First-principles data

| crystal | system | theory | remark | defect-induced shift in the Ta 4f binding energy of the same atom [eV] |
|---|---|---|---|---|
| amorphous Al2O3 between TaN(001) electrodes with 4.8 more O per nm² | Ta atom (bonded to 5 N at 2.06 to 2.32 Å and 1 F at 2.21 Å; bonded to the added F; in the electrode's outer plane) at F on O's site (2.1 Å into the amorphous Al2O3 from the electrode's outer plane) in a stack | r²SCAN ΔSCF | atoms' shifts narrowly missed their lab check; one small model of the interface; the stack has a lower, rebuilt form | -0.22 |